PBEsol (partly with r²SCAN force constants) + T-matrix and Boltzmann transport gives Ga on the C site in 4H-silicon carbide (P6₃mc, no. 186) (4H polytype, C(h) site, q = -1, no phonon-carrier scattering, defect concentration 1×10²⁰ cm⁻³, T = 300 K, RTA) (remark: the same calculation in r2SCAN missed its lab check on dopants that give free carriers; the defect's scattering is probably a little low) a phonon frequency (below which 50% of the heat is carried) of 2.5 THz and a phonon mean free path (below which 50% of the heat is carried) of 1500 nm.